Computed values

- Mg₂HfPt₃ (P3̄m1, trigonal), Pt_Hf⁰ center, periodic cell with 36 atoms: DFT (LDA) DOS within ~0.4 eV of EF 0.453 states/eV per atom
- Sr₂Pt₃AgSn₄ (P4̄m2, tetragonal), Ni_Pt center (4-fold site), 1 of 12 replaced: DFT-PBEsol DOS within ~0.4 eV of EF 0.469 states/eV per atom
- Pt4Ni4Ge5Si3 (Cm): DFT-r2SCAN DOS within ~0.4 eV of EF 0.307 states/eV per atom
- La₃Rh₄Ga₂ (C2/m, monoclinic), Rh_Ga⁰ center, periodic cell with 27 atoms: DFT-HSE06 DOS within ~0.4 eV of EF 0.491 states/eV per atom
- Sr₃Pt₄Ga₇ (P1̄, triclinic): DFT-HSE06 DOS within ~0.4 eV of EF 0.344 states/eV per atom
- Ti₂GeN (R3̄m, rhombohedral), Va_Ge⁰ center, periodic cell with 28 atoms: DFT-r2SCAN DOS within ~0.4 eV of EF 0.608 states/eV per atom
- Ti₄GeC₂P (P6̄m2, hexagonal), Va_Ti⁰ center (site 2 of 2), periodic cell with 32 atoms: DFT-r2SCAN DOS within ~0.4 eV of EF 0.418 states/eV per atom
- Ta₂W₂MoN₅ (P6̄m2, hexagonal): OFR2 DOS within ~0.4 eV of EF 0.380 states/eV per atom